Computed values

| Formula | Space group | Case | Functional | Remark | Result |
|---|---|---|---|---|---|
| La2Sc4Ge3O2 | No. 139 | (101) surface plane, film thickness 4.2 Å | HSE06 | doubtful: it includes the strain energy of another functional's geometry | surface energy 1.18 J/m² |
| Y2Ir3Zn | R-3m | - | SCAN | - | DOS near E_F (about ±0.4 eV) 0.718 states/eV per atom |
| beta-Ti3Au | No. 223 | point defect W(Au), 6.25% W doping | PBEsol | - | DOS near E_F (about ±0.4 eV) 1.142 states/eV per atom |
| ordered Ge0.5Si0.5O2 | No. 14 | - | SevenNet-l3i5+D3(BJ) (machine-learned potential) | - | formation energy from the elements -2.21 eV per atom |
| SrTaNO2 | P4mm | neutral Ta vacancy, 30-atom cell, from the pure elements | PBEsol | - | defect formation energy 13.16 eV |
| ordered Zn0.5Cd0.5O | No. 8 | - | r2SCAN | - | D_calc 6.293 g/cm³; nearest-neighbor distance averaged over all atoms 2.021 Å; a-axis lattice constant 5.951 Å; b-axis length 10.29 Å; unit cell dimension c 5.425 Å; β (conventional cell) 90.01 ° |
| Cs2IrF2Br4 | C2/m | bismuth incorporated on the iridium sublattice, on 1 of 4 sublattice sites | r2SCAN+D3(BJ) | - | net magnetic moment of the simulation cell (spin only) 4 μB; highest spin magnetic moment among all atomic sites 0.671 μB |
| Cu2PSe4 | No. 121 | - | SevenNet-l3i5 (machine-learned potential) | without LO-TO splitting | highest Γ-point phonon frequency 368 cm^-1 |
| Ag2GeS3 | No. 36 | point defect Sn(Ge), 1 out of 6 | PBEsol | - | substitution energy 0.02 eV |
| MgAg2SnTe3Se | No. 8 | - | r2SCAN | - | calculated band-gap energy 0.32 eV |
| CaPtAs | No. 187 | point defect Pt(As)^{0}, 24-atom host supercell, chemical potentials taken from the elemental phases | LAK | doubtful: it includes the strain energy of another functional's geometry | defect formation energy 1.34 eV |
| scheelite LaNbO4 | - | point defect As(Nb), 1 out of 10 | PBEsol | - | substitution energy 4.64 eV |